DFT-r2SCAN run on Zr2ReIn intermetallic [P4/mmm] finished: volume per atom = 20.0 Å^3/atom
r2SCAN+rVV10 run on barium selenide BaSe3 [P-421m] (remark: without LO-TO splitting) finished: highest phonon wavenumber at q = 0 (without LO–TO splitting) = 253 1/cm
r2SCAN+rVV10 run on SrTh2N2F4 [I4/mmm], temperature: 300 finished: fractional four-phonon contribution to the inverse lifetime of heat-carrying phonons at 300 K from Boltzmann transport theory at the r2SCAN level = 6 %, r2SCAN BTE mean free path Λ50 at 50% thermal conductivity accumulation at 300 K = 23.0 nm
r2SCAN+rVV10 run on S3O8 [P1] finished: volume per atom = 15.4 Å^3/atom